We ran DFT (r2SCAN) on Ni₃PdZn₈ [Pm3̄m] and found that its lowest optical phonon at the zone centre (negative if imaginary) is 62.84 cm⁻¹.